DFT results

We ran r2SCAN on orthorhombic TiRuAs (space group Ima2, orthorhombic) (remark: the magnetic order is undecided) and found that its magnetization M is 0.1 μB/atom.

When tetragonal Co2BeSi (space group P4/mmm, tetragonal) is calculated with r2SCAN, the magnetization M is 0.0 μB/atom.

We ran r²SCAN+rVV10 on a (11-22)-oriented surface of hexagonal CsTlO2 (space group P6_3/mmc, hexagonal) (remark: about 1.2 eV less on a face of like energy) and found that its electron affinity (semilocal DFT) is 2.54 eV and its semilocal ionisation potential IP = E_vac − EV is 3.97 eV.

When a (010)-oriented surface of monoclinic InGa7N8 (space group Cm, monoclinic) is calculated with r²SCAN+rVV10, the surface energy γ is 2.5 J m⁻².

We ran r2SCAN on a (100)-oriented surface of cubic Hg3BeTe4 (space group P-43m, cubic) and found that its ionization potential (IP) is 5.2 eV.

We ran HSE06 on Ac6NpO12 (space group R-3) and found that its calculated minimum direct band gap is 3.68 eV.

When rocksaline MgWN2 is calculated with r2SCAN, the surface energy weighted by Wulff facet area fractions is 2.82 J m⁻², the area fraction of the dominant facet family in the Wulff shape is 38 %, the ECS flatness is 1.04, the elongation of the Wulff shape is 1, the sphericity of the Wulff shape is 0.95 and the formation energy of a 5 nm nanoparticle is -0.861 eV/atom.

When SrCaF4 (space group P4/mmm) is calculated with HSE06's gap, shifted by Allen-Heine-Cardona theory (PBEsol) and a learned potential's expansion (of a structure that only it relaxed), the calculated band gap at 300 K is 8.08 eV.

We ran PBEsol on a (001)-oriented surface of tetragonal Tc5Si3 (space group I4/mcm, tetragonal) and found that its surface energy γ is 2.4 J m⁻².

When the (312) surface of Hf2In (space group I4/mcm) is calculated with r²SCAN+rVV10, the surface energy γ is 1.8 J m⁻².

When C (space group Immm) is calculated with HSE06, the calculated energy gap is 1.4 eV. When C (diamond, Fd-3m) is measured, the band gap is 5.5 eV (300 K).

We ran r2SCAN on orthorhombic Sc5Hf5Ge6 (space group Amm2, orthorhombic) and found that its atomic volume is 19 Å^3/atom.

When a (103)-oriented surface of tetragonal RaY2O2 (space group I4/mmm, tetragonal) is calculated with r²SCAN+rVV10, the surface energy γ is 0.7 J m⁻².

We ran r²SCAN+U on La4Ti5Si4O22 (space group C2/m) and found that its ΔEf is -3.5 eV/atom.

We ran the study of adsorption in HSE06 (starting from r²SCAN's structures) on a (221)-oriented surface of orthorhombic Cr3Ni5 (space group Cmmm, orthorhombic) and found that its HSE06 adsorption energy of Cl is -2.18 eV.

When the (120) surface of KGe3Te4 (space group Cmmm) is calculated with r²SCAN+rVV10 (remark: perhaps lowered by a distortion), the surface energy γ is 0.2 J m⁻².